free-standing (111) slab of polar orthorhombic (Pca21) HfO₂ with 2 cation layers, polar axis c, with 4 × (O replaced by 2 F) on each face per 45 Å² cell, faces named by its polarization as cut by HSE06 on r2SCAN+rVV10 geometries (remark: not checked against measurements; the film left that phase as it relaxed, and what it became depends on the search; the phase may yet survive in DFT; the k-mesh can miss a band edge) -> ionisation energy (polarization's positive face) 9.49 eV, ionisation energy (polarization's negative face) 9.77 eV, electron affinity (polarization's positive face) 3.13 eV, electron affinity (polarization's negative face) 3.40 eV, calculated band gap (counting any surface states) 6.37 eV
free-standing (100) slab of polar orthorhombic (Pca21) ZrO₂ with 6 cation layers, polar axis c, with 1 HCl taken up on each face per 26 Å² cell by one-shot HSE06 on r2SCAN+rVV10 orbitals and geometries (remark: this method missed its lab check; sensitive to the arrangement of H; the k-mesh can miss a band edge) -> ionisation energy (from the bulk band edge, mean of both faces) 9.18 eV
freestanding Hf₀.₅Zr₀.₅O₂ membrane with (1̄11) faces and 2 cation layers, derived from the monoclinic P21/c polymorph, Hf and Zr in alternate planes, bare by one-shot HSE06 on r2SCAN+rVV10 orbitals and geometries (remark: this method missed its lab check; the k-mesh can miss a band edge) -> ionisation energy (from the bulk band edge, face with the higher vacuum level) 7.78 eV, ionisation energy (from the bulk band edge, face with the lower vacuum level) 7.73 eV